DFT results

formula & symmetry & case & functional & result \\
\hline
Nb$_2$MoCo & Fm$\bar{3}$m & - & SevenNet-l3i5 (machine-learned potential) & average volume per atom 16 Å³ per atom \\
ordered Sr$_{0.5}$Ca$_{0.5}$O (110) & P4/mmm & 7.4 Å film & r²SCAN+D3(BJ)-ATM & calculated E$_{gap}$ 2.9 eV \\
Zr$_8$CN$_7$ & P4/mmm & neutral V$_{N}$ (site 1 of 4), 32-atom cell, from the pure elements & DFT (r2SCAN) & formation energy 3.7 eV \\
Ru$_2$Al$_3$ & I4/mmm & Ge$_{Ru}$, 1 in 10 & DFT-LDA & DOS within ~0.4 eV of E$_F$ 0.319 states/eV per atom \\